[r2SCAN] Ru (space group P6₃/mmc, no. 194), ordered substitutional alloy with Mg occupying 1/16 of the Ru sites, Ru₁₅Mg (P6̄m2), uncharged cell: mean lattice parameter ⟨a⟩ (host-cell basis) = 2.711 angstrom, mean c lattice constant per host cell = 4.286 angstrom
[RPBE] Cu (space group Fm3̄m, no. 225), ordered substitutional alloy with La occupying 1/16 of the Cu sites, neutral Im-3m Cu₁₅La cell: mean lattice parameter ⟨a⟩ (host-cell basis) = 3.826 angstrom